DFT results

DFT-r2SCAN gives Ba3PbO4 [P4mm, #99] (remark: doubtful: it includes the strain energy of another functional's geometry) an energy relative to the composition-weighted average of PbO and BaO in their P4/nmm forms of 7.350 meV per atom.
PBEsol+D3 gives Ba5Pb3O8 [I4mm, #107] (remark: doubtful: it includes the strain energy of another functional's geometry) an energy relative to the composition-weighted average of PbO and BaO in their P4/nmm forms of -40.01 meV per atom.